DFT results

A substitutional Ti impurity at the Hf site neighboring an O vacancy in monoclinic HfO2 [P21/c] (charge -2, spin 1, on the O site with 4 Hf at a mean 2.20 Å, about C1 symmetry, nucleus: O with 2 Hf at 1.98 to 2.04 Å and 1 Ti at 2.17 Å, 2.17 Å from the atom with the most spin) was studied in HSE06 (remark: the sign means little, as η is near 1), where its ¹⁷O nuclear quadrupole coupling e²Qq/h equals 0.62 MHz and its quadrupolar asymmetry parameter η_Q equals 0.97.

Within r2SCAN+rVV10//rev-vdW-DF2, the reaction RhO2* → RhO* + O* on Rh(111) (remark: this method puts whole depositions too far uphill; the slab's lower magnetic state isn't used) is found to have a reaction energy for separately adsorbed reactants and products of 0.12 eV.

the aqueous cleavage of the Si-O bond of Si(OH)2-O in the ring Si(OH)2O(Si(OH)2O)3 (a cluster model of SiO2) by acid hydrolysis with H3O⁺ (explicit solvation by 3 further H2O, 1 mol dm⁻³ etchant, by an associative mechanism) was studied in ωB97M-V/SMD//B3LYP-D4 (remark: this method missed its lab check; probably too high, as the hydronium must stay beside the bond), where its Gibbs energy change ΔG for forming the prereaction complex from the separated reactants at 25 °C equals 17.4 kJ/mol, its relative free energy ΔG of the adduct IM1 at 25 °C (separated reactants taken as zero) equals 71.0 kJ/mol, its G(INT2, adduct) − G(separated reactants) at 25 °C equals 79.5 kJ/mol, its Gibbs free energy change from the isolated reactants to the third transition state (coupled Si-O cleavage and H transfer) at 25 °C equals 83.0 kJ/mol and its Gibbs free energy of the product complex relative to the separated reactants at 25 °C equals 40.6 kJ/mol.

amorphous Ta40W35Si25 with one Ta atom replaced by Ag (averaged over sites) was studied in r2SCAN (remark: a learned potential made the glass), where its Bader partial charge of silver equals -0.45 e, its Bader atomic volume of Ag equals 16.3 Å3, its magnetic moment per Ag atom equals 0.0 Bohr magnetons and its minimum interatomic distance to Ag equals 2.52 Å.